Simulation summary

formula	space group	theory	width of hyperbolic range [eV]	mean interband ε2 from 800 to 2500 nm
rhombohedral Y3Ni8Ga	R3m	r²SCAN	0.00	44
tetragonal Mn2Fe	I4/mmm	r²SCAN	0.00	41
tetragonal In4As3Te	I-42m	r²SCAN+rVV10	0.00	1.6
ScCu4ZnGa2	R-3m	r²SCAN	0.00	26
tetragonal Zr2TiNi	P4mm	r²SCAN	0.00	60
SrPdCuGa	R3m	r²SCAN	0.28	11
tetragonal LiRh3Cd4	I4/mmm	r²SCAN	0.00	28
orthorhombic HfZr2	Pnma	r²SCAN	0.00	40
trigonal Pt2AuZn7	P3m1	r²SCAN	0.00	55
tetragonal Ca2IrPd3Sb4	P-4m2	r²SCAN	0.00	36
orthorhombic ZrTi	Pmma	r²SCAN	0.00	47
ZnGa2Sn	Cmcm	r²SCAN	0.00	113